{"formula": "PdGe3Te4", "sg": "Imm2", "xc": "r2SCAN+rVV10", "N_4d(E_F) of Pd in states/(eV·Pd atom)": 0.43, "N_4s(E_F) of Ge in states/(eV·Ge atom)": 0.053, "N_4p(E_F) of Ge in states/(eV·Ge atom)": 0.14, "N_5s(E_F) of Te in states/(eV·Te atom)": 0.020, "N_5p(E_F) of Te in states/(eV·Te atom)": 0.26}
{"formula": "BaZrO3", "sg": "I4/mcm", "xc": "r2SCAN shifted to the HSE06 gap", "optical absorption edge at 1 μm⁻¹ (direct transitions only) [eV]": 4.96, "calculated onset–gap separation (E_onset − E_gap) [eV]": 0.26, "optical absorption edge at 10 μm⁻¹ (direct transitions only) [eV]": 5.50, "optical absorption coefficient for vertical transitions at a wavelength of 589 nm [per μm]": 0.00, "ideal solar cell efficiency for a 0.5 μm thick absorber with direct absorption only [%]": 0.0}
{"formula": "MnPd12Sn3", "sg": "P4/mmm", "xc": "r2SCAN", "N_3d(E_F) of Mn in states/(eV·Mn atom)": 0.20, "N_4d(E_F) of Pd in states/(eV·Pd atom)": 0.48, "N_5s(E_F) of Sn in states/(eV·Sn atom)": 0.086, "N_5p(E_F) of Sn in states/(eV·Sn atom)": 0.19}
{"formula": "C30H24N6", "sg": "P-1", "xc": "HSE06", "calculated E_g^dir [eV]": 2.57, "calculated band gap in the presence of spin-orbit coupling [eV]": 2.54}
{"formula": "Ni3CuAl4", "sg": "P4/mmm", "xc": "r2SCAN", "calculated VBM–CBM gap [eV]": 0.00}
{"formula": "DyCoGa", "sg": "Pnma", "xc": "r2SCAN", "B_0 [GPa]": 82}
{"formula": "NaRe2O2F6", "sg": "C2/m", "xc": "r2SCAN", "electronic density of states at the Fermi level N(E_F) [per eV per atom]": 0.20}
{"formula": "NaIn", "sg": "Fd-3m", "xc": "r2SCAN", "d_NN(Na–In) [Å]": 3.17, "closest Na–Na contact distance [Å]": 3.17}